| formula | theory | remark | result |
|---|---|---|---|
| dissociation of adsorbed SiIN(CH3)2 into adsorbed SiN(CH3)2 and adsorbed I on the Si-terminated (021) surface of C49-TiSi2 (indexed with a < c < b) | rev-vdW-DF2 | - | length of the breaking Si-I bond in the transition state 3.07 Å; abs(ν_imag) at the TS, rigid slab 72 cm⁻¹; net QTAIM charge on the adsorbate in the transition state -0.23 e; zero-point vibrational energy correction to the forward reaction barrier -0.04 eV |
| the reaction SiI* + H* → HI* + Si* on Ru/Si-terminated CsCl-type RuSi(110) | rev-vdW-DF2 | - | length of the breaking Si-I bond in the transition state 4.07 Å; I-H bond length in the transition state (forming bond) 1.67 Å; abs(ν_imag) at the TS, rigid slab 81 cm⁻¹; net QTAIM charge on the adsorbate in the transition state 0.22 e; zero-point vibrational energy correction to the forward reaction barrier -0.04 eV |
| the reaction SiI2CH2CHCH2* → SiICH2CHCH2* + I* on Si-terminated CoSi2(111) | rev-vdW-DF2 | - | length of the breaking Si-I bond in the transition state 2.81 Å; abs(ν_imag) at the TS, rigid slab 20 cm⁻¹; net QTAIM charge on the adsorbate in the transition state -0.93 e; zero-point vibrational energy correction to the forward reaction barrier -0.02 eV |
| I atom transfer from adsorbed SiCl2I2 to the Si-terminated NbSi2(10-12) surface, leaving SiCl2I* | rev-vdW-DF2 | the saddle is mainly another motion than the bond's breaking | length of the breaking Si-I bond in the transition state 2.58 Å; abs(ν_imag) at the TS, rigid slab 22 cm⁻¹; net QTAIM charge on the adsorbate in the transition state -0.11 e; zero-point vibrational energy correction to the forward reaction barrier -0.01 eV |
| I atom transfer from adsorbed SiBrI to the Si-terminated TaSi2(10-12) surface, leaving SiBr* | rev-vdW-DF2 | - | length of the breaking Si-I bond in the transition state 2.94 Å; abs(ν_imag) at the TS, rigid slab 61 cm⁻¹; net QTAIM charge on the adsorbate in the transition state -0.41 e; zero-point vibrational energy correction to the forward reaction barrier -0.01 eV |
| SiHI* dissociation to SiH* + I* at the (321) surface of molybdenum | rev-vdW-DF2 | the saddle is mainly another motion than the bond's breaking | length of the breaking Si-I bond in the transition state 2.54 Å; abs(ν_imag) at the TS, rigid slab 27 cm⁻¹; net QTAIM charge on the adsorbate in the transition state -0.56 e; zero-point vibrational energy correction to the forward reaction barrier -0.01 eV |
| elementary step SiF3I* → SiF3* + I* on the Si-terminated (011) surface of PtSi (axes b < a < c) | rev-vdW-DF2 | - | length of the breaking Si-I bond in the transition state 2.51 Å; abs(ν_imag) at the TS, rigid slab 89 cm⁻¹; net QTAIM charge on the adsorbate in the transition state -0.08 e; zero-point vibrational energy correction to the forward reaction barrier -0.02 eV |
| formation of cyclo[C(CH2CH3)(SiI)CHCHCHCH]* and I* from cyclo[C(CH2CH3)(SiI2)CHCHCHCH]* on the NiSi(111) facet with Ni/Si termination | rev-vdW-DF2 | - | length of the breaking Si-I bond in the transition state 3.35 Å; abs(ν_imag) at the TS, rigid slab 65 cm⁻¹; net QTAIM charge on the adsorbate in the transition state -1.22 e; zero-point vibrational energy correction to the forward reaction barrier -0.02 eV |
| the reaction SiCl3I* → SiCl3* + I* on Si-terminated Mo3Si(110) | rev-vdW-DF2 | DFT didn't follow the whole path | length of the breaking Si-I bond in the transition state 2.61 Å; abs(ν_imag) at the TS, rigid slab 68 cm⁻¹; net QTAIM charge on the adsorbate in the transition state -0.21 e; zero-point vibrational energy correction to the forward reaction barrier -0.02 eV |
| dissociation of adsorbed SiBrI into SiBr* and I* on Si-terminated t-MoSi2(112) (tetragonal) | rev-vdW-DF2 | - | length of the breaking Si-I bond in the transition state 2.63 Å; abs(ν_imag) at the TS, rigid slab 15 cm⁻¹; net QTAIM charge on the adsorbate in the transition state -0.28 e; zero-point vibrational energy correction to the forward reaction barrier -0.01 eV |
| the reaction SiI2OC(CH3)(CHC(CH3)(O))* → SiIOC(CH3)(CHC(CH3)(O))* + I* on Si-terminated NiSi2(111) | rev-vdW-DF2 | - | length of the breaking Si-I bond in the transition state 3.09 Å; abs(ν_imag) at the TS, rigid slab 85 cm⁻¹; net QTAIM charge on the adsorbate in the transition state -1.64 e; zero-point vibrational energy correction to the forward reaction barrier -0.02 eV |